First-principles data

Compound, Case, Method, Greatest force pulling the Ga back [eV/Å], Rise of the Ga at the greatest force [Å], Angle of its flight from the normal (as the Ga comes clear) [degrees], Kinetic energy of its lateral motion (as the Ga comes clear) [eV], Kinetic energy of the slab (as the Ga comes clear) [eV], Largest displacement in the slab (as the Ga comes clear) [Å]
bare In₀.₅Ga₀.₅As(110) slab, "recoil ejection of Ga from the surface, Ga atom 0.84 Å below the topmost atom, with 3 Ga-As bonds to the surface, 6.373 eV recoil along the outward surface normal, 1.46 nm² cell, 0 K, single trajectory", r2SCAN molecular dynamics, 2.43, 1.11, 10, 0.02, 0.21, 0.67